Simulation summary

r²SCAN+rVV10 predicts that tBuOH adsorbed on bare Rh(111) (adsorbed without dissociation, 1.01/nm²) has a shortest bond from adsorbate O to surface Rh of 2.21 Å, a maximum change in C–O bond length upon adsorption of 0.034 Å and a largest C-C bond length change, adsorbed minus free molecule of -0.012 Å.